{"compound": "RbPdF6", "system": "(11-20)-oriented slab, ≈8-Å-thick layer, indices in the ordered crystal's lattice basis", "method": "HSE", "calculated band gap [eV]": 0.00}
{"compound": "Sr6ZnBi2", "space_group": "P-62m, #189", "method": "MACE-MPA-0 (machine-learned potential)", "lowest optical phonon at the zone centre (negative if imaginary) [cm⁻¹]": 37.47}
{"compound": "Hf2RuAu6", "space_group": "C2/m", "system": "(001) surface, 6.2 Å film", "method": "GGA-PBEsol", "surface energy [J/m2]": 1.71}
{"compound": "PtSeTe", "space_group": "P21/m", "system": "(010) surface, 5.9 Å film", "method": "GGA-PBEsol", "remark": "doubtful", "density of states within about 0.2 eV of the Fermi level [states/eV per atom]": 0.459}
{"compound": "LaMnAl3", "space_group": "Pm-3m", "method": "M06-SX", "density of states within about 0.4 eV of the Fermi level [states/eV per atom]": 0.216}
{"compound": "L12 Pd3Sn", "system": "Fe substituting for Pd, 1 out of 24", "method": "GGA-PBEsol", "remark": "doubtful: the moment doesn't fit the electron count, so bands are partly filled on this k-mesh", "net spin moment of the cell [μB]": 3.111, "largest spin moment on one atom [μB]": 2.968}
{"compound": "Ca2SnO4", "space_group": "Pbam, #55", "system": "Pt substituting for Sn, 1 out of 4", "experiment": "undoped Ca2SnO4 (Pbam): band gap 5.05 eV", "method": "HISS", "calculated widest gap near the Fermi level [eV]": 4.639, "calculated gap between filled and empty levels [eV]": 4.639}
{"compound": "MoP2", "space_group": "Cmc21, #36", "system": "Cd substituting for Mo, 1 out of 12", "method": "GGA-PBEsol", "density of states within about 0.4 eV of the Fermi level [states/eV per atom]": 0.241}